{"formula": "Ge3Si3N8", "sg": "C2", "case": "+1% biaxial strain in the (010) plane", "xc": "SevenNet-l3i5 (machine-learned potential)", "strain energy [meV per atom]": 1.998, "average in-plane stress (σ_xx + σ_yy)/2 (tensile > 0) [GPa]": 3.009}
{"formula": "rhombohedral Cd₅Zn₂SSe₆", "sg": "R3m, #160", "case": "(10-10) plane strained biaxially by +4.5%", "xc": "PBEsol", "remark": "doubtful", "strain energy [meV per atom]": 26.15}
{"formula": "trigonal Hf₃V₃Al₆C₁₀", "sg": "P-3m1, #164", "case": "(0001) plane strained biaxially by -1.5%", "xc": "MACE-MPA-0 (machine-learned potential)", "strain energy [meV per atom]": 8.734, "average in-plane stress (σ_xx + σ_yy)/2 (tensile > 0) [GPa]": -8.549}
{"formula": "monoclinic Mo₂TeS₃", "sg": "Cm, #8", "case": "uniaxial [001] strain of +2%", "xc": "CHGNet 0.3.0+D3(BJ) (machine-learned potential)", "strain energy [meV per atom]": 2.506, "applied uniaxial stress (σ > 0 for tension) [GPa]": 2.128}
{"formula": "tetragonal SrCaZrTiO₆", "sg": "P4/n, #85", "case": "uniaxial [110] strain of -1.2%", "xc": "rigid-ion Morse (force field)", "strain energy [meV per atom]": 1.337, "applied uniaxial stress (σ > 0 for tension) [GPa]": -2.846}
{"formula": "wurtzite BeO", "case": "(0001) plane strained biaxially by -0.5%", "xc": "PBE", "strain energy [meV per atom]": 0.980, "average in-plane stress (σ_xx + σ_yy)/2 (tensile > 0) [GPa]": -4.824}
{"formula": "PtSe₂", "case": "2D sheet, uniaxially strained in-plane by +4%, normal to a shortest lattice vector", "xc": "GFN1-xTB (tight binding)", "strain energy [meV per atom]": 9.141, "uniaxial stress (tension positive) [N/m]": 1.849}
{"formula": "orthorhombic Ta₂TiVC₄", "sg": "Pmmm, #47", "case": "(010) plane strained biaxially by -0.8%", "xc": "PET-OMat-S (machine-learned potential)", "strain energy [meV per atom]": 2.880, "average in-plane stress (σ_xx + σ_yy)/2 (tensile > 0) [GPa]": -5.595}
{"formula": "MgZnO2", "sg": "R-3m", "case": "-2.25% uniaxial strain along [0001]", "xc": "r2SCAN", "strain energy [meV per atom]": 4.578, "applied uniaxial stress (σ > 0 for tension) [GPa]": -6.715}
{"formula": "triclinic SiO₂", "sg": "P1, #1", "case": "(001) plane strained biaxially by -3.6%", "xc": "PBEsol", "strain energy [meV per atom]": 11.13, "average in-plane stress (σ_xx + σ_yy)/2 (tensile > 0) [GPa]": -2.458}
{"formula": "CaB6", "sg": "Pm-3m", "case": "-1.5% uniaxial strain along [001]", "xc": "PBE", "strain energy [meV per atom]": 3.266, "applied uniaxial stress (σ > 0 for tension) [GPa]": -6.680}
{"formula": "CrSe₂", "case": "2D sheet, uniaxially strained in-plane by +4%, normal to a shortest lattice vector", "xc": "SevenNet-l3i5 (machine-learned potential)", "strain energy [meV per atom]": 4.435, "uniaxial stress (tension positive) [N/m]": 0.999}
{"formula": "CdCl₂", "case": "2D sheet, in-plane ε_xx = ε_yy = +2%", "xc": "vdW-DF2", "strain energy [meV per atom]": 3.848, "mean normal membrane stress (tension positive) [N/m]": 0.651}
{"formula": "Bi2SSeTe", "sg": "R3m", "case": "-1% biaxial strain in the (0001) plane", "xc": "SevenNet-l3i5+D3(BJ) (machine-learned potential)", "strain energy [meV per atom]": 1.110, "average in-plane stress (σ_xx + σ_yy)/2 (tensile > 0) [GPa]": -0.621}
{"formula": "trigonal PtS₂", "sg": "P-3m1, #164", "case": "uniaxial [1-100] strain of +0.8%", "xc": "PET-MAD-S 1.6+D3(BJ) (machine-learned potential)", "remark": "doubtful: it relaxed to a cell whose proportions differ from the given one's by over 8%", "strain energy [meV per atom]": 0.541, "applied uniaxial stress (σ > 0 for tension) [GPa]": 1.127}
{"formula": "monoclinic SnSi₃O₈", "sg": "C2/m, #12", "case": "uniaxial [010] strain of -2%", "xc": "PET-MAD-S 1.6 (machine-learned potential)", "strain energy [meV per atom]": 5.864, "applied uniaxial stress (σ > 0 for tension) [GPa]": -10.98}
{"formula": "BaSrHfTiO6", "sg": "P4/nmm", "case": "-1.5% biaxial strain in the (001) plane", "xc": "PBEsol", "strain energy [meV per atom]": 7.879, "average in-plane stress (σ_xx + σ_yy)/2 (tensile > 0) [GPa]": -6.310}
{"formula": "CoPt2NiSi4", "sg": "Pm", "case": "+1.5% biaxial strain in the (001) plane, other dimensions held", "xc": "MACE-MPA-0 (machine-learned potential)", "strain energy [meV per atom]": 7.129, "average in-plane stress (σ_xx + σ_yy)/2 (tensile > 0) [GPa]": 5.385}
{"formula": "tetragonal HfZrO₄", "sg": "P-4m2, #115", "case": "+3% biaxial strain in (100), no Poisson relaxation", "xc": "WC", "strain energy [meV per atom]": 23.64, "average in-plane stress (σ_xx + σ_yy)/2 (tensile > 0) [GPa]": 10.33}
{"formula": "monoclinic Ti₃GeO₈", "sg": "Cm, #8", "case": "+3% biaxial strain in (100), no Poisson relaxation", "xc": "rigid-ion Morse (force field)", "strain energy [meV per atom]": 28.82, "average in-plane stress (σ_xx + σ_yy)/2 (tensile > 0) [GPa]": 12.63}
{"formula": "trigonal SnSiC₂", "sg": "P3m1, #156", "case": "(0001) plane strained biaxially by -2.25%", "xc": "PBEsol", "strain energy [meV per atom]": 17.80, "average in-plane stress (σ_xx + σ_yy)/2 (tensile > 0) [GPa]": -10.12}
{"formula": "hexagonal LiZnSb", "sg": "P6₃mc, #186", "case": "uniaxial [010] strain of -1.2%", "xc": "PET-OMat-S (machine-learned potential)", "strain energy [meV per atom]": 0.571, "applied uniaxial stress (σ > 0 for tension) [GPa]": -0.724}
{"formula": "monoclinic Na₂ZnSiO₄", "sg": "Pc, #7", "case": "(001) plane strained biaxially by -1.2%", "xc": "MACE-MPA-0 (machine-learned potential)", "strain energy [meV per atom]": 0.943, "average in-plane stress (σ_xx + σ_yy)/2 (tensile > 0) [GPa]": -0.941}
{"formula": "B27 TiSi", "case": "uniaxial [010] strain of -0.5%", "xc": "PET-OMat-S (machine-learned potential)", "strain energy [meV per atom]": 0.242, "applied uniaxial stress (σ > 0 for tension) [GPa]": -0.982}
{"formula": "tetragonal Ga₄AlN₅", "sg": "I-4m2, #119", "case": "(100) plane strained biaxially by +1.5%", "xc": "SevenNet-l3i5 (machine-learned potential)", "strain energy [meV per atom]": 5.982, "average in-plane stress (σ_xx + σ_yy)/2 (tensile > 0) [GPa]": 5.489}
{"formula": "tetragonal Ru₂Co₂Cu₃Al₇", "sg": "P4mm, #99", "case": "+2.4% biaxial strain in (001), no Poisson relaxation", "xc": "PET-OMat-S (machine-learned potential)", "strain energy [meV per atom]": 14.05, "average in-plane stress (σ_xx + σ_yy)/2 (tensile > 0) [GPa]": 6.941}
{"formula": "monoclinic Ni₈Ge₃Si₅", "sg": "Pm, #6", "case": "(001) plane strained biaxially by -2.25%", "xc": "r2SCAN", "remark": "doubtful", "strain energy [meV per atom]": 12.66}
{"formula": "orthorhombic HfTi₂Ta₃N₆", "sg": "Pmm2, #25", "case": "uniaxial [001] strain of +0.75%", "xc": "CHGNet 0.3.0 (machine-learned potential)", "strain energy [meV per atom]": 0.156, "applied uniaxial stress (σ > 0 for tension) [GPa]": 0.638}
{"formula": "Lu4CoSn8", "sg": "Pmm2", "case": "+0.5% biaxial strain in the (001) plane", "xc": "MACE-MPA-0 (machine-learned potential)", "strain energy [meV per atom]": 0.348, "average in-plane stress (σ_xx + σ_yy)/2 (tensile > 0) [GPa]": 0.465}
{"formula": "trigonal NaLi₅P₂", "sg": "P3m1, #156", "case": "(0001) plane strained biaxially by +1%", "xc": "PET-OMAD-S (machine-learned potential)", "strain energy [meV per atom]": 0.890, "average in-plane stress (σ_xx + σ_yy)/2 (tensile > 0) [GPa]": 0.900}
{"formula": "trigonal Ge₃Si", "sg": "P3m1, #156", "case": "(0001) plane strained biaxially by +1.5%", "xc": "PBEsol", "strain energy [meV per atom]": 5.306, "average in-plane stress (σ_xx + σ_yy)/2 (tensile > 0) [GPa]": 2.491}
{"formula": "SnSiS₂Se₂", "case": "2D sheet, in-plane ε_xx = ε_yy = +1.2%", "xc": "PET-OMat-S+D3(BJ) (machine-learned potential)", "strain energy [meV per atom]": 3.247, "mean normal membrane stress (tension positive) [N/m]": 1.145}